First-principles data

At the r2SCAN level, Cu2Au2InSb (Imm2, orthorhombic) (remark: doubtful: the cell and its end members may not have kept one structure) shows an energy of mixing from Cu4InSb and Au4InSb in the F-43m structure of -28.85 meV/atom.